Calculated properties

Calculations on Li2PtSn2 (space group I41/amd) with r²SCAN+rVV10 yield a bulk modulus of 71 GPa. Calculations on GeSb4S8 (space group No. 216) with r²SCAN+rVV10 yield a bulk modulus of 42 GPa. With PBEsol, we obtain for MgIrO4 (space group No. 13) a bulk modulus of 143 GPa. With r2SCAN, we obtain for Sc2O2Te (space group No. 139) a bulk modulus of 98 GPa. Calculations on Ta2V3Os (space group R-3m) with r2SCAN yield a bulk modulus of 248 GPa. With r2SCAN, we obtain for Na2CuIn2 (space group R-3m) a bulk modulus of 32 GPa. With PBEsol, we obtain for HfZrC2 (space group No. 123) a bulk modulus of 243 GPa. Calculations on LiSr4Ag3 (space group No. 25) with r²SCAN+rVV10 yield a bulk modulus of 26 GPa. With r2SCAN, we obtain for Rh5Ga2As (space group Pbam) a bulk modulus of 204 GPa. With r²SCAN+rVV10, we obtain for Ti4TaN4 (space group No. 87) a bulk modulus of 276 GPa. With r²SCAN+rVV10, we obtain for mitrofanovite Pt3Te4 (space group No. 166) a bulk modulus of 65 GPa. With r2SCAN, we obtain for Sc3CdC2 (space group P63/mmc) a bulk modulus of 74 GPa.